{"formula": "quadruple perovskite YV4Cu3O12", "case": "neutral vacancy on the copper sublattice, 40-atom supercell", "xc": "HSE06", "remark": "doubtful", "total spin magnetic moment of the cell [μ_B]": 3, "maximum local spin moment [μ_B]": 0.966}
{"formula": "scandium zinc gallium oxide (ScZnGaO4)", "sg": "Imma", "case": "cadmium incorporated on the gallium sublattice, 1 out of 4", "xc": "r2SCAN+rVV10", "total spin magnetic moment of the cell [μ_B]": 1, "maximum local spin moment [μ_B]": 0.161}